| formula | space group | method | calculated least direct gap [eV] |
|---|---|---|---|
| CaAl2O4 (calcium aluminum oxide) | P21/m | hybrid DFT (HSE06) | 6.97 |